{"compound": "Nb(CH3O)4(HCHO) + H2O abstraction channel of the gas-phase Nb(CH3O)5 + OH reaction", "method": "r2SCAN-D4//ωB97X-D3(BJ)", "remark": "the same calculation in ωB97M-V missed its lab check on transition metals' reaction enthalpies", "enthalpy of reaction at 298 K [kJ/mol]": -114.7}